Computed values

| Formula | Symmetry | Case | Method | Remark | Result |
|---|---|---|---|---|---|
| AuBi4Pd2 | R-3m | - | DFT-PBEsol | without LO-TO splitting | highest phonon wavenumber at q = 0 (without LO–TO splitting) 152 cm^-1 |
| AuCa2Pd3Si4 | P-4m2 | Cu_{Au} defect, site fraction 1/4 | DFT-r2SCAN | - | unit cell dimension a 4.217 Å; unit cell dimension c 9.872 Å; mean dopant-site bond length (CN = 4) 2.407 Å; per-atom volume change ΔV/V_0 -0.937 % |
| Ir2NbRh | P4/mmm | Zr_{Nb} defect, site fraction 1/8 | DFT-r2SCAN | - | ΔE_sub -0.75 eV |
| Mg4PtPdGe2 | - | (11-20) film, about 9 Å thick | DFT-r2SCAN | - | electronic density of states near the Fermi level (within about 0.2 eV) 0.208 states/eV per atom |